First-principles data

We ran r2SCAN+rVV10 with HSE06 band edges on the AgScO2 (01-12)/CdTe (110) heterojunction, lattice match 2 and found that its band offset VBM(AgScO2) − VBM(CdTe) is -1.49 eV and its band offset CBM(AgScO2) − CBM(CdTe) is 0.740 eV.

When the Sr4P2O (001)/PtS (101) heterojunction is calculated with r2SCAN+rVV10 with HSE06 band edges, the band offset VBM(Sr4P2O) − VBM(PtS) is -0.274 eV and the band offset CBM(Sr4P2O) − CBM(PtS) is 0.0651 eV.

When the ZnSe (111)A/Sb2TeSe2 (0001) heterojunction is calculated with r2SCAN+rVV10 with HSE06 band edges, the band offset VBM(ZnSe) − VBM(Sb2TeSe2) is -0.0698 eV and the band offset CBM(ZnSe) − CBM(Sb2TeSe2) is 1.77 eV.

When R-3m Ba2PCl(10-14) on C2/m Sc2Si2O7(010) is calculated with r2SCAN+rVV10 with HSE06 band edges, the band offset VBM(Ba2PCl) − VBM(Sc2Si2O7) is 3.66 eV and the band offset CBM(Ba2PCl) − CBM(Sc2Si2O7) is -0.910 eV.

When the CaO (100)/MgSb2O6 (100) heterojunction is calculated with r2SCAN+rVV10 with HSE06 band edges, the band offset VBM(CaO) − VBM(MgSb2O6) is 3.03 eV and the band offset CBM(CaO) − CBM(MgSb2O6) is 5.07 eV.

We ran r2SCAN+rVV10 with HSE06 band edges on the AlInAs2 (001) [zincblende (100)]/ZnIn2Se4 (100) heterojunction and found that its band offset VBM(AlInAs2) − VBM(ZnIn2Se4) is 1.42 eV and its band offset CBM(AlInAs2) − CBM(ZnIn2Se4) is 1.01 eV.

When the Ta3N5 (001)/RbLuO2 (10-14) heterojunction is calculated with r2SCAN+rVV10 with HSE06 band edges, the band offset VBM(Ta3N5) − VBM(RbLuO2) is 2.04 eV and the band offset CBM(Ta3N5) − CBM(RbLuO2) is -0.891 eV.

When the BeTe (110)/Sb2Se3 (100) heterojunction, lattice match 2 is calculated with r2SCAN+rVV10 with HSE06 band edges, the band offset VBM(BeTe) − VBM(Sb2Se3) is 0.233 eV and the band offset CBM(BeTe) − CBM(Sb2Se3) is 1.28 eV.

We ran r2SCAN+rVV10 with HSE06 band edges on the MoO3 (100)/GeSe (001) heterojunction and found that its band offset VBM(MoO3) − VBM(GeSe) is -2.67 eV and its band offset CBM(MoO3) − CBM(GeSe) is -0.795 eV.

When the K2SO4 (001)/hexagonal Si3N4 (10-10) heterojunction is calculated with r2SCAN+rVV10 with HSE06 band edges, the band offset VBM(K2SO4) − VBM(Si3N4) is -2.77 eV and the band offset CBM(K2SO4) − CBM(Si3N4) is -0.979 eV.

When the RbNdO2 (10-14)/Bi2Se3O10 (100) heterojunction is calculated with r2SCAN+rVV10 with HSE06 band edges (remark: 4f levels left out), the band offset VBM(RbNdO2) − VBM(Bi2Se3O10) is 0.713 eV and the band offset CBM(RbNdO2) − CBM(Bi2Se3O10) is 0.810 eV.

When the NaCl (100)/Sr3Ti2O7 (001) heterojunction, lattice match 2 is calculated with r2SCAN+rVV10 with HSE06 band edges, the band offset VBM(NaCl) − VBM(Sr3Ti2O7) is -2.56 eV and the band offset CBM(NaCl) − CBM(Sr3Ti2O7) is 0.673 eV.

When the SiO2 (100) (P41212)/LiF (100) heterojunction is calculated with r2SCAN+rVV10 with HSE06 band edges, the band offset VBM(SiO2) − VBM(LiF) is 1.65 eV and the band offset CBM(SiO2) − CBM(LiF) is -2.65 eV.

When the KI (110)/ZnSe (110) heterojunction is calculated with r2SCAN+rVV10 with HSE06 band edges, the band offset VBM(KI) − VBM(ZnSe) is -1.17 eV and the band offset CBM(KI) − CBM(ZnSe) is 1.20 eV.

Experimentally, the interface of MoTe2 with CdS has a valence band offset of 0.9 eV (MoTe2's edge is the higher, CdS(0001) film on MoTe2(0001), photoemission). When the hexagonal MoTe2 (0001)/hexagonal CdS (10-10) heterojunction is calculated with r2SCAN+rVV10 with HSE06 band edges, the band offset VBM(MoTe2) − VBM(CdS) is 1.18 eV and the band offset CBM(MoTe2) − CBM(CdS) is 0.200 eV.

When the Ca4Al6O13 (100)/Li3NbO4 (100) heterojunction is calculated with r2SCAN+rVV10 with HSE06 band edges, the band offset VBM(Ca4Al6O13) − VBM(Li3NbO4) is -0.401 eV and the band offset CBM(Ca4Al6O13) − CBM(Li3NbO4) is -0.289 eV.

We ran r2SCAN+rVV10 with HSE06 band edges on the PbTi3O7 (100)/cubic GeTe (110) heterojunction and found that its band offset VBM(PbTi3O7) − VBM(GeTe) is -0.929 eV and its band offset CBM(PbTi3O7) − CBM(GeTe) is 2.08 eV.

We ran r2SCAN+rVV10 with HSE06 band edges on the SrBiO3 (011)/Cu2O (111) heterojunction, lattice match 2 and found that its band offset VBM(SrBiO3) − VBM(Cu2O) is -0.0945 eV and its band offset CBM(SrBiO3) − CBM(Cu2O) is -0.957 eV.

We ran r2SCAN+rVV10 with HSE06 band edges on the SrS (100)/GaTe (20-1) heterojunction and found that its band offset VBM(SrS) − VBM(GaTe) is -0.211 eV and its band offset CBM(SrS) − CBM(GaTe) is 1.55 eV.

When R3c BiAlO3(11-20) on I-42d CuGaSe2(110) is calculated with r2SCAN+rVV10 with HSE06 band edges, the band offset VBM(BiAlO3) − VBM(CuGaSe2) is -2.70 eV and the band offset CBM(BiAlO3) − CBM(CuGaSe2) is -0.389 eV.

When I41/a SrWO4(001) on I-4 Cu2ZnSnS4(001), fit 2 is calculated with r2SCAN+rVV10 with HSE06 band edges, the band offset VBM(SrWO4) − VBM(Cu2ZnSnS4) is -3.43 eV and the band offset CBM(SrWO4) − CBM(Cu2ZnSnS4) is 1.19 eV.

When the Co3O4 (110)/BaSnO3 (110) heterojunction, lattice match 2 is calculated with r2SCAN+rVV10 with HSE06 band edges, the band offset VBM(Co3O4) − VBM(BaSnO3) is 0.946 eV and the band offset CBM(Co3O4) − CBM(BaSnO3) is 1.56 eV.

When the Cs2Se3 (110)/GaAs (111)B heterojunction, lattice match 2 is calculated with r2SCAN+rVV10 with HSE06 band edges, the band offset VBM(Cs2Se3) − VBM(GaAs) is -0.688 eV and the band offset CBM(Cs2Se3) − CBM(GaAs) is -0.356 eV.

When the LiB3O5 (100)/InP (110) heterojunction is calculated with r2SCAN+rVV10 with HSE06 band edges, the band offset VBM(LiB3O5) − VBM(InP) is -5.33 eV and the band offset CBM(LiB3O5) − CBM(InP) is 1.71 eV.